Simulation summary

gaseous C4H11ClGe (SMILES [CH3][Ge]([CH3])([CH3])[CH2]Cl), from the crystal with space group Pna21, 4 formula units per primitive cell, hypothetical packing copied from the Si analogue; rev-vdW-DF2; dipole moment: 2.11 D; lowest harmonic wavenumber: 53 cm-1; mean Ge-C bond length: 1.966 Å
one rhenium atom on free-standing graphene with a six-atom hole (one ring) whose 6 rim atoms are replaced by nitrogen, where it lands, in a periodic sheet of 66 atoms; r²SCAN+rVV10; work function (on the atom's side): 4.11 eV
gaseous Al(NMe2)2, name: bis(dimethylamido)aluminium; ωB97M-V//ωB97X-D3(BJ); Al 3s share of the extra electron's orbital in the relaxed anion: 41 %; Al 3p share of the extra electron's orbital in the relaxed anion: 34 %; N 2p share of the extra electron's orbital in the relaxed anion: 11 %; share of the extra electron's orbital in the relaxed anion that lies outside the free atoms' occupied shells: 5 %; root-mean-square radius of the extra electron's orbital in the relaxed anion: 2.1 Å
isolated neutral Be–Ar atom pair, lowest electronic state found, relative to the separate atoms; scalar-relativistic Hartree-Fock (remark: not checked against measurements); interaction energy (2.2 Å apart): 1.192 eV; interaction energy (2.4 Å apart): 0.834 eV; interaction energy (2.6 Å apart): 0.566 eV; interaction energy (2.8 Å apart): 0.373 eV; interaction energy (3 Å apart): 0.240 eV; interaction energy (3.25 Å apart): 0.135 eV
NH3-covered Al-terminated RuAl(100), 1.07 nm² cell; optB88-vdW//rev-vdW-DF2 (remark: not checked against measurements); mean adsorption energy per adsorbate (negative if bound) (0.9 per nm²): -0.92 eV; mean adsorption energy per adsorbate (negative if bound) (3.7 per nm²): -0.82 eV
the gas-phase dissociative ionization e⁻ + SnCl4(PH3) → SnCl4⁺ + PH3 + 2 e⁻; PBE0-D3(BJ)//ωB97X-D3(BJ) (remark: not checked against measurements); thermochemical threshold energy at 0 K: 11.23 eV
non-crystalline Al2O3 with 7.2 surface OH groups per square nanometer, reaction Mo(MeCp)(CO)2(NO) → Mo(MeCp)(CO)(NO)* + CO (Mo(MeCp)(CO)2(NO) = dicarbonyl(methylcyclopentadienyl)(nitrosyl)molybdenum) at a full inhibitor layer of bis(dimethylamino)dimethylsilane (bound by SiMe2(NMe2)2 + H* → SiC4H12N* + C2H7N; 1.8 per nm²), less one molecule per cell,, 1.11 nm² cell, gas at 10 Pa; transition-state theory on optB88-vdW//r²SCAN+rVV10 (remark: not checked against measurements; an unconfirmed saddle; one patch of a glass that a learned potential made; the slab has a lower form; with estimated vibrations); Arrhenius activation energy of the reaction from the adsorbed state (250 °C): 1.35 eV; log10 of the rate constant of the reaction from the adsorbed state in s⁻¹ (250 °C): 0.1; log10 of the reverse rate constant in s⁻¹ (250 °C): 5.8; log10 of the reaction probability per collision (250 °C): -7.9
monoclinic hafnium(IV) oxide, interstitial Ni (Ni_i), charge -1, spin 1/2, about C1 symmetry, nucleus: O with 1 Ni at 1.94 Å and 3 Hf at 2.07 to 2.15 Å, 1.94 Å from the atom with the most spin; DD-PBE0 on HSE06 geometries (remark: this charge is never the stable one); isotropic ¹⁷O hyperfine coupling a: -30.3 MHz; axial ¹⁷O hyperfine coupling b (A∥ = a + 2b): -11.2 MHz; quadrupole coupling eQVzz/h of ¹⁷O: -1.73 MHz; net spin on the atom (in its Voronoi cell): 0.058 electrons
O vacancy whose neighbors include 2 N in place of 2 O, near the interface of a-HfO2 on a-InGaZn4O7, 0.6 Å into the amorphous InGaZn4O7 from interface 1; DFT-HSE06 (remark: one site in one model; this method missed its lab check); isotropic N-14 hyperfine coupling of the atom with the most spin (charge state +1): 29.8 MHz
amorphous InGaZnO4 (cooled at 270 K/ps), Ga atom (neighbours O at 1.85, 1.90, 1.97 and 2.02 Å; H at 1.72 Å; nearest metal Ga at 2.88 Å; 1.72 Å from the defect) at interstitial H (charge -1; as H on metal; nearest metals Ga at 1.7 Å, In at 2.0 Å, In at 2.7 Å, Ga at 3.1 Å and Ga at 3.1 Å); LAK ΔSCF on r²SCAN geometries (remark: not checked against measurements; a learned potential made the glass; usually not the lowest form at this charge; without the cell's charged background, about 0.2 eV higher per unit of positive charge); core-level Ga 2p binding-energy shift (relative to its element's mean in the defect-free film): 0.18 eV
gas-phase reaction SnMe3(CH2SiMe3) → SnMe3 + CH2SiMe3; a collision-limit estimate on CCSD(T)//PBE0-D3(BJ) (remark: not checked against measurements); log10 of an upper bound on the high-pressure rate constant in s⁻¹ (200 °C): -13.0; log10 of an upper bound on the high-pressure rate constant in s⁻¹ (300 °C): -7.2; log10 of an upper bound on the high-pressure rate constant in s⁻¹ (400 °C): -3.2
gaseous TiCl(NH2), name: amidochlorotitanium; ωB97M-V//ωB97X-D3(BJ) (remark: the singlet is spin-contaminated, so the true gap is probably about twice this); electronic energy of the singlet relative to the triplet: 0.34 eV
CCHCHCC* dissociation into CHCC* and CHC* on the Al/Ni-terminated NiAl(110) surface; harmonic transition-state theory on r²SCAN+rVV10//rev-vdW-DF2 (remark: the same calculation in rev-vdW-DF2 missed its lab check on barriers); log10 of the forward rate constant in s⁻¹ (200 °C): -1.1; log10 of the forward rate constant in s⁻¹ (300 °C): 1.4; log10 of the forward rate constant in s⁻¹ (400 °C): 3.2; log10 of the backward rate constant in s⁻¹ (300 °C, per site at unit coverages): 6.1
In-Ga-Zn oxide (amorphous, 3:1:2 metal atomic ratio), O atom (neighbours Ga at 1.90 Å (which has 4 O), Zn at 2.04 Å (3 O), In at 2.17 Å (6 O), In at 2.49 Å (6 O); 3.14 Å from the defect) at an O vacancy (charge +1; the missing O was bonded to 1 In, 1 Ga and 2 Zn; nearest metals Zn at 2.1 Å, Zn at 2.1 Å, In at 2.5 Å, Ga at 2.9 Å and Ga at 3.2 Å); DFT-r2SCAN (remark: not checked against measurements; a learned potential made the glass; it may ionize in a larger cell; this form is never the stable one in HSE06); isotropic ¹⁷O hyperfine coupling: -60.3 MHz; principal ¹⁷O hyperfine value (smallest in size): -54.5 MHz; principal ¹⁷O hyperfine value (middle in size): -54.6 MHz; principal ¹⁷O hyperfine value (largest in size): -71.6 MHz
dissociative electron capture by gaseous MoCl2I to give MoCl2 + I⁻; PBE0-D3(BJ)//ωB97X-D3(BJ) (remark: not checked against measurements); thermochemical threshold energy at 0 K: -0.30 eV
wolfram (Im-3m, No. 229), suspended (100)-oriented film, 1.11 nm in thickness,, 7 atomic layers; DFT-r2SCAN (remark: not checked against measurements; the relaxation wasn't fully converged; magnetic here, unlike the bulk, perhaps spuriously); excess energy over the bulk crystal (0 K): 0.787 eV/atom; excess energy per nominal surface area (0 K): 4.38 J/m²